crystal & space group & theory & formation energy [eV per atom] \\
\hline
trigonal Ru1 Sn4 & P3_121, trigonal & HSE06 & -0.14 \\
rhombohedral As1 N1 Sc2 & R-3m, rhombohedral & PBEsol & -1.54 \\
hexagonal Ca1 Ni1 O3 & P6_3mc, hexagonal & r2SCAN & -1.87 \\
hexagonal Ba2 Br6 Sr1 & P-62m, hexagonal & r2SCAN & -2.63 \\